elementary step CHCHO* + * → C<sub>2</sub>H<sub>2</sub>* + O* on Mo(321) / harmonic transition-state theory on rev-vdW-DF2 (remark: this method missed its lab check on barriers) / log10 k<sub>fwd</sub> (s⁻¹) at 200 °C: 10.3 / log10 k<sub>fwd</sub> (s⁻¹) at 300 °C: 10.8 / log10 k<sub>fwd</sub> (s⁻¹) at 400 °C: 11.1 / 300 °C reverse rate constant per site at unit coverages, log10(k/s⁻¹): -5.6
a-InGaZnO<sub>4</sub> with OH coverage of 6.9 nm⁻², surface O atom (bonded to Ga and In, and to In of the adsorbate; 0.5 Å below the adsorbate-free surface's top heavy atom) beside the adsorbed product of the step O-H* + In(acac)3 → O-In(acac)2* + Hacac, areal coverage of 0.86 per square nanometer / PBEsol ΔSCF on r²SCAN+rVV10 geometries (remark: its lab check passed, but had no case like this; one small patch, and a learned potential made the glass; the surface is metastable, as it has a lower form; the product may have lower forms) / O 1s binding energy (referenced to the vacuum level of the adsorbate-free surface, calibrated to one measured line): 534.84 eV / XPS chemical shift of O 1s from the substrate component: 0.19 eV
amorphous ternary oxide containing indium and zinc in a mole ratio of 1 to 1, In atom (with a share of the trapped electrons; neighbours O at 2.15, 2.17, 2.28 and 2.40 Å; nearest metal In at 2.83 Å; 1.9 Å from the defect) at an O vacancy (charge 0; the missing O was bonded to 3 In; nearest metals In at 1.8 Å, In at 1.9 Å, In at 2.7 Å, Zn at 3.0 Å and Zn at 3.3 Å) / HSE06 on r²SCAN geometries (remark: such values missed their lab check, which had only other elements; a learned potential made the glass) / ¹¹⁵In quadrupolar coupling constant C_Q: -264 MHz / asymmetry η<sub>Q</sub> of the quadrupole coupling tensor: 0.56
amorphous SiO<sub>2</sub> with a surface Si-CH<sub>3</sub> density of 4.1 nm⁻², F atom (in a molecule with no bond to the surface; bonded to C; one of 6 alike) of intact adsorbed hexafluoroacetylacetone (enol), areal coverage of 0.69 per square nanometer / HSE06 ΔSCF on r²SCAN+rVV10 geometries (remark: not checked against measurements; one small patch, and a learned potential made the glass; at best metastable, as a reacted form is lower) / F 1s binding energy shift relative to F bonded to C in gas-phase hexafluoroacetylacetone (1.34 Å from its heavy neighbor): -1.07 eV
amorphous HfO<sub>2</sub> with 6.7×10¹⁴ OH/cm², reaction [C6H5S]* + Hf(NMe2)4 → NMe2* + [C6H5S]Hf(NMe2)3 (Hf(NMe2)4 = tetrakis(dimethylamido)hafnium) at a full inhibitor layer of benzenethiol (bound by PhSH + OH* → C6H5S* + H2O; 4.2 per nm²), slab cell with a surface area of 1.19 nm² / HSE06-D3(BJ)//r²SCAN+rVV10 (remark: not checked against measurements; one patch of a glass that a learned potential made) / ΔE<sub>r</sub> for forming the adsorbed products from the non-interacting reactants: -0.66 eV / reaction energy from the separated reactants to the separated products: 0.22 eV
stepped Si(001)-(2×1) with rebonded SB steps, H-terminated except at the reaction site, reaction SiH3CH3(g) → SiH3* + CH3* (dissociative adsorption) at two neighbouring rebonded atoms at a step's foot (bare Si and bare Si), lateral cell area of 4.73 nm² / HSE06-D3(BJ)//r²SCAN+rVV10 (remark: r2SCAN+rVV10 missed its lab check on barriers) / energy barrier measured from the adsorbed state: 0.96 eV / transition-state energy relative to the separated reactants: 0.52 eV / reverse activation barrier E<sub>a</sub>(rev): 3.18 eV / overall barrier height, largest energy difference between any state and a later, higher one: 0.96 eV
perovskite BaTiO<sub>3</sub>:N,F (1 N_O + 1 F_O per 8 f.u.), Cm symmetry, lowest in energy of the configurations tested, zero-stress cell, axes a<sub>pc</sub> ≤ b<sub>pc</sub> ≤ c<sub>pc</sub>, single domain at constant strain and 0 K / DFT-LDA (remark: the same calculation in r2SCAN+rVV10 missed its lab check; a very soft mode makes the permittivity uncertain along one axis; functionals disagree over twofold along one direction; the cell is polar, so this may be a frozen ferroelectric's response) / minimum eigenvalue of the total (electronic + ionic) dielectric tensor: 32.5 / intermediate principal static dielectric constant: 840 / static dielectric constant ε<sub>s</sub> (largest principal component): 850
a single Co adatom on Cu(111) with Si in a quarter of its top layer / transition-state theory on PBEsol with r²SCAN+rVV10's prefactor (remark: not checked against measurements; the added element's arrangement is assumed) / adatom hop rate per path along the easy diffusion direction at 25 °C: 15 s⁻¹ / adatom hop rate per path along the easy diffusion direction at 100 °C: 2800 s⁻¹ / adatom hop rate per path along the easy diffusion direction at 250 °C: 1.1e+06 s⁻¹ / adatom hop rate per path along the easy diffusion direction at 400 °C: 3e+07 s⁻¹
gas-phase reaction of MoCl5 with (CH3)2NNH2 to form Mo(CH3N(CH3)NH)Cl4 by proton transfer and HCl elimination / ωB97M-V//ωB97X-D3(BJ) (remark: this method missed its lab check on activation energies) / ΔH‡ (298 K, doublet path, vs. separated reactants): -50.6 kJ mol⁻¹
OSG (SiCOH) with two methyl groups per three Si atoms (modeled as Si<sub>27</sub>C<sub>18</sub>O<sub>45</sub>H<sub>54</sub>), reaction Si-CH3 + HBr → Si-Br + CH4 of one molecule with one Si-CH3 bond, for one representative 1.84 Å Si–C bond, attacked Si coordinated by 3 O and 1 C, leaving C by 3 H and 1 Si, at 110°, 112° and 112° to the breaking bond / r²SCAN on r²SCAN+rVV10 geometries (remark: not checked against measurements; the glass is a bond-switching model) / pre-reactive complex energy relative to the separated reactants (free molecule and empty glass): -0.11 eV
beta-Si3N4 [P63/m], Au on Si's site, net spin 2 μB at charge +1 and 1 μB at charge 0 / r2SCAN meta-GGA (remark: the spin is unsure; from an extrapolated curve; such barriers missed their lab check, and real ones can be far lower) / ΔE<sub>b</sub> for h⁺ capture (Marcus), initial charge state 0: 0.09 eV
clean monoclinic WO<sub>3</sub>(001), ordered monolayer of the sulfonic acid C4H10O3S (R-SO3H → RSO3* + H*, R = butyl, H* on a surface anion), 1.84 molecules/nm², 1 per cell / rev-vdW-DF2 (remark: this kind of calculation missed its lab check; protons moved, so the layer isn't quite the equation's product) / monolayer thickness d between the uppermost atoms of the uncoated substrate and of the molecules, neglecting H: 1.9 Å
CH<sub>2</sub>NCH<sub>2</sub>* → CH<sub>2</sub>NCH* + H* on Ni/Si-terminated NiSi(111) / r²SCAN+rVV10//rev-vdW-DF2 (remark: not checked against measurements) / energy of reaction with all species adsorbed separately: 0.05 eV
bixbyite In<sub>2</sub>O<sub>3</sub>, C-C pair (C<sub>O</sub>–C<sub>O</sub>), C1-symmetric defect with net charge +4 / PBEsol at r²SCAN's lattice (remark: further local modes may be missing) / mean C–O bond length (2 bonds, defect C atom nearest to O): 1.338 Å / bond length r(C–C) in the defect center: 1.388 Å
wurtzite AlN with Zn on 6.25% of the cation sites and Mo on 2.08% of the cation sites, stress-free, one quasi-random Al44Zn3MoN48 cell, uniform polarization reversal through the layered hexagonal structure / r²SCAN+rVV10 / average volume per cation in the transition-state structure: 19.86 Å3 / transition-state c/a ratio: 1.297 / calculated E<sub>g</sub> (at the transition state): 0.75 eV
elementary step Al(CH<sub>3</sub>CH(CH<sub>2</sub>)CH<sub>3</sub>)Br<sub>2</sub>* → AlBr<sub>2</sub>* + CH<sub>3</sub>CH(CH<sub>2</sub>)CH<sub>3</sub>* over γ-TiAl(110) with Al termination / r²SCAN+rVV10//rev-vdW-DF2 (remark: the same calculation in rev-vdW-DF2 missed its lab check; the saddle has no imaginary mode on a rigid slab; the slab's lower magnetic state isn't used) / activation energy from the adsorbed reactant: 0.32 eV / TS energy vs. gas-phase reactant: -1.74 eV